Calculated properties

Q: What does r2SCAN meta-GGA give for the (11-22) surface plane of chromium beryllium silicide (Cr₂BeSi₃) in P3₁12?
A: The γ_surf is 1.9 J m⁻².

Task: estimate the r2SCAN meta-GGA result for a (0001)-oriented Zn₆MgCa₃N₆F₂ surface in R3m.
Answer: γ_surf 0.2 J m⁻²